r2SCAN run on MgZnO2 (space group 26, Pmc2₁) with an Nb concentration of 6.6×10²⁰ cm⁻³ on Zn sites (3.12% of them), ordered alloy, periodic array of neutral dopants, at the undoped r2SCAN lattice, no spin-orbit coupling (remark: not checked against measurements) finished: mean energy of the second-lowest majority-spin Nb d level in the conduction band (above the valence band edge) = 4.90 eV, bottom of the second-lowest majority-spin Nb d level in the conduction band (above the valence band edge) = 4.79 eV, top of the second-lowest majority-spin Nb d level in the conduction band (above the valence band edge) = 5.10 eV, filling of the second-lowest majority-spin Nb d level in the conduction band = 0.0 %, share on Nb of the second-lowest majority-spin Nb d level in the conduction band = 54 %